First-principles data

Formula; Symmetry; Case; Method; Remark; Result
Cu2HfSSe2; P-1; neutral Cu-on-Hf antisite, 24-atom cell, from the pure elements; vdW-DF3-opt1; doubtful: it includes the strain energy of another functional's geometry; formation energy E_f 4.69 eV
ordered In0.2Ga0.6Al0.2Sb(010) surface; Cm; 4.4 Å film; HSE06 hybrid DFT; -; calculated minimum direct band gap 1.831 eV
MgLaCuP2(11-20) surface; P3m1; 8.2 Å film; DFT (PBEsol); -; surface energy γ 1.00 J m-2
Pd6Ag5Sn; P2/m; -; HISS; -; mean density of states in a window of roughly ±0.4 eV centred on EF 0.192 states/eV per atom